Calculated properties

Fe6InSi [R-3m] by PBEsol+DMFT → largest long-lived d-shell local moment in the paramagnetic state 2.290 μB, maximum instantaneous local moment of a d shell 2.578 μB
Co5Ga6V [Immm], (010) in-plane biaxial strain of +3% by PBEsol+DMFT → largest long-lived d-shell local moment in the paramagnetic state 1.875 μB, maximum instantaneous local moment of a d shell 2.522 μB
Ni5PdSe2Te6 [R3m] by PBEsol+DMFT → largest long-lived d-shell local moment in the paramagnetic state 0.123 μB, maximum instantaneous local moment of a d shell 1.040 μB, mass enhancement factor 1.240
CuO8S2Zn [C2/m], (001) plane strained biaxially by +2.25%, remaining dimensions unchanged by PBEsol+DMFT → largest long-lived d-shell local moment in the paramagnetic state 0.968 μB, maximum instantaneous local moment of a d shell 0.989 μB